Calculated properties

We ran DFT-r2SCAN on a free-standing 3.06 nm thick (100) film of Al3Sc in Pm-3m (15 atomic layers, both faces Al-terminated) and found that its relaxed interlayer spacing (layers 1 and 2 from the top) is 2.066 Å, its relaxed interlayer spacing (layers 2 and 3 from the top) is 2.059 Å and its relaxed interlayer spacing (layers 3 and 4 from the top) is 2.049 Å. We ran DFT-r2SCAN on a free-standing 1.12 nm thick (110) film of Mo in Im-3m (5 atomic layers, with 7.1 H atoms/nm² adsorbed in an ordered layer on the top face) and found that its relaxed interlayer spacing (layers 1 and 2 from the top) is 2.159 Å, its relaxed interlayer spacing (layers 2 and 3 from the top) is 2.241 Å and its relaxed interlayer spacing (layers 3 and 4 from the top) is 2.246 Å. We ran DFT-r2SCAN on a suspended (111)-oriented film, 1.76 nm in thickness, of cubic Rh in Fm-3m (8 monolayers) (remark: the relaxation wasn't fully converged; magnetic here, unlike the bulk, perhaps spuriously) and found that its relaxed interlayer spacing (layers 1 and 2 from the top) is 2.159 Å, its relaxed interlayer spacing (layers 2 and 3 from the top) is 2.181 Å and its relaxed interlayer spacing (layers 3 and 4 from the top) is 2.206 Å. We ran DFT-r2SCAN on a suspended (10-10)-oriented film, 1.17 nm in thickness, of hexagonal Ru in P6_3/mmc (10-atomic-layer film, two Ru-terminated surfaces, each with a first interlayer distance of 0.78 Å as cleaved, 8.7 N adatoms per nm² in an ordered array on the upper one) (remark: magnetic here, unlike the bulk, perhaps spuriously) and found that its relaxed interlayer spacing (layers 1 and 2 from the top) is 0.749 Å, its relaxed interlayer spacing (layers 2 and 3 from the top) is 1.601 Å and its relaxed interlayer spacing (layers 3 and 4 from the top) is 0.743 Å. We ran DFT-r2SCAN on a suspended (100)-oriented film, 0.77 nm in thickness, of cubic Ir in Fm-3m (4-atomic-layer slab, ordered H adsorption on the top side at a coverage of 6.7 × 10¹⁴ atoms/cm²) and found that its relaxed interlayer spacing (layers 1 and 2 from the top) is 1.850 Å, its relaxed interlayer spacing (layers 2 and 3 from the top) is 1.966 Å and its relaxed interlayer spacing (layers 3 and 4 from the top) is 1.823 Å.